DFT results

r2SCAN+rVV10 predicts that orthorhombic MoO3 (300 K) has a lattice thermal conductivity of 8.1 W/(m K), an isotopically pure lattice thermal conductivity of 8.2 W/(m K), a lattice thermal conductivity in 100 nm grains of 6.2 W/(m K), a lattice thermal diffusivity of 3.4 mm²/s, an isochoric heat capacity of 2.42 MJ/(m³ K) and a heat capacity weighted anharmonic linewidth percent of frequency of 2.0.

r²SCAN gives Mg2Se3O8 in C2/c an electron Frohlich coupling of 8.71 and a mean longitudinal polar phonon of 36 meV.

r²SCAN gives triclinic La4Bi2O9 in P1 (remark: signs depend on the cell's orientation) an electrons' part of the Pockels coefficient (r11) of -0.86 pm/V, an electrons' part of the Pockels coefficient (r22) of -0.76 pm/V, an electrons' part of the Pockels coefficient (r52) of 1.10 pm/V, an electrons' part of the Pockels coefficient (r41) of 1.10 pm/V, an electrons' part of the Pockels coefficient (r21) of -0.19 pm/V and an electrons' part of the Pockels coefficient (r61) of -0.38 pm/V.

r2SCAN+rVV10 predicts that spinel Y2MgSe4 has a mean on site force constant (Y) of 129 N/m, a mean on site force constant (Mg) of 79 N/m and a mean on site force constant (Se) of 100 N/m.

r2SCAN+SOC gives SrBiO3 in C2/m (remark: The undoped crystal's own electrons and holes change the coefficient by 10 μV/K or more up to 10¹⁸ per cm³ at 600 K and up to 10¹⁹ at 900 K, and the second set's often at heavier doping and lower temperature too. Those values, of which some even have their sign reversed, hang on the gap, and on giving electrons and holes the same relaxation time. r2SCAN usually makes a gap too narrow. HSE06 gives these bands a gap of 0.97 eV) a undoped Seebeck coefficient with scattering by density of states (300 K) of -894 μV/K, a undoped Seebeck coefficient with scattering by density of states (600 K) of -452 μV/K and a undoped Seebeck coefficient with scattering by density of states (900 K) of -306 μV/K.

r2SCAN+SOC predicts that hole-type charge carriers in monoclinic BaSi2O5 (remark: The holes are so heavy that they may hop rather than move in bands, which the calculation assumes) has a Seebeck coefficient at 600 K (doping 1e+18 per cm³) of 772 μV/K, a Seebeck coefficient at 600 K (doping 1e+19 per cm³) of 573 μV/K, a Seebeck coefficient at 600 K (doping 1e+20 per cm³) of 376 μV/K and a Seebeck coefficient at 600 K (doping 1e+21 per cm³) of 188 μV/K.

r²SCAN gives orthorhombic Ge3O4 in Pbam a mean phonon frequency (Ge) of 208 cm-1 and a mean phonon frequency (O) of 445 cm-1.

HSE06+SOC predicts that Mg6Ge2Si in Immm has a undoped conductivity over relaxation time (c, 300 K) of 0.00028 ×10¹⁸ per Ω m s, a undoped conductivity over relaxation time (c, 600 K) of 0.088 ×10¹⁸ per Ω m s and a undoped conductivity over relaxation time (c, 900 K) of 0.78 ×10¹⁸ per Ω m s.